Q: What does r²SCAN molecular dynamics give for the recoil ejection of HfBr from the surface of hydroxylated monoclinic HfO2(001), with 7.6 bridging OH per nm², then modified (OH replaced by Br: 0.9 per nm²) (HfBr given 17.0 eV along the outward surface normal as one unit, bound by 6 Hf-O bonds, Hf 2.44 Å beneath the top atom, 1.06 nm² cell, T = 0 K, one MD run, leaving fragment counted as the kicked atoms and any ligands that stayed on them, without those that detached) (remark: may be off, as the trajectory didn't conserve energy well)?
A: The kinetic energy of the departing fragment along the normal (at 14.8 fs) is 15.09 eV, the kinetic energy of the departing fragment along the normal (at 31.3 fs) is 12.53 eV, the kinetic energy of the departing fragment along the normal (at 47.8 fs) is 10.46 eV, the kinetic energy of the departing fragment along the normal (at 65.8 fs) is 8.39 eV, the kinetic energy of the departing fragment along the normal (at 88.3 fs) is 5.81 eV and the kinetic energy of the departing fragment along the normal (at 115.3 fs) is 3.41 eV.